DFT results

* non-crystalline InGaZnO₄ formed by cooling at 270 kelvin per picosecond, H atom (neighbours In at 1.78 Å (which has 5 O), Zn at 1.89 Å (3 O); nearest O at 2.53 and 2.66 Å) at an O vacancy holding two H (charge 0; as two H on metals; the missing O was bonded to 2 In and 1 Ga; nearest metals Ga at 1.8 Å, In at 2.3 Å, Zn at 2.8 Å, In at 2.9 Å and Zn at 3.5 Å): DFT-r2SCAN (remark: such values missed their lab check, which had only other elements; a learned potential made the glass; includes a lasting rearrangement of the glass) quadrupole coupling C_Q of ²H 0.061 MHz, field-gradient asymmetry η 0.12